Calculated properties

## HfSSe, neutral hafnium vacancy (V_Hf) (next to 4 S and 2 Se) in a sheet, cell size N_atoms = 27
PBEsol results
height between the outermost atoms: 3.631 Å
mean outward shift of the defect site's first shell of neighbours: 0.328 Å
largest shift of a host atom: 1.600 Å

## LiAl3, (100) film, about 10 Å thick, with In for the outermost Al
PBE results
remark: doubtful
height between the outermost atoms: 8.833 Å

## ordered Mg0.5Cd0.5I2, neutral iodine vacancy (V_I) (next to 1 Cd and 2 Mg) in a sheet, cell size N_atoms = 36
PBEsol results
height between the outermost atoms: 3.540 Å
mean outward shift of the defect site's first shell of neighbours: 0.354 Å
largest shift of a host atom: 0.374 Å

## SnHfSe4, indium substitutional on tin (In_Sn) in a sheet, 25% In doping
PBEsol results
height between the outermost atoms: 3.297 Å
mean distance from the doped site to its 6 nearest neighbours: 2.758 Å
change in area per atom: -0.379 %

## GaInSeTe, neutral selenium antisite on the tellurium site (Se_Te) in a sheet, cell size N_atoms = 36
PBEsol results
height between the outermost atoms: 5.239 Å
mean outward shift of the defect site's first shell of neighbours: -0.029 Å
largest shift of a host atom: 0.045 Å

## GaSe, neutral Ga-on-Se antisite in a sheet, 36-atom cell
r2SCAN results
height between the outermost atoms: 4.835 Å
mean outward shift of the defect site's first shell of neighbours: 0.152 Å
largest shift of a host atom: 0.181 Å

## HAlO2 [Cmc21], freestanding sheet, 3L
PBE+D3(BJ) results
height between the outermost atoms: 17.25 Å
mean spacing of the layers: 5.968 Å

## IrO2, (001)-oriented slab, ~10 Å thick
PBEsol results
remark: doubtful
height between the outermost atoms: 7.883 Å

## ScGeBiTe4, neutral bismuth antisite on the scandium site (Bi_Sc) in a sheet, cell size N_atoms = 28
r2SCAN results
height between the outermost atoms: 10.92 Å
mean outward shift of the defect site's first shell of neighbours: 0.151 Å
largest shift of a host atom: 0.292 Å

## Sc2SeTe2, neutral scandium vacancy (V_Sc) in a sheet, cell size N_atoms = 35
PBE results
height between the outermost atoms: 6.705 Å
mean outward shift of the defect site's first shell of neighbours: -0.024 Å
largest shift of a host atom: 0.162 Å

## MgSr2H6, (10-10)-oriented slab, thickness ≈ 9 Å, indices referred to the ordered cell, I substituted for the outermost H
PBEsol results
height between the outermost atoms: 10.64 Å
distance from a replaced site to the nearest atom of the rest of the film: 3.141 Å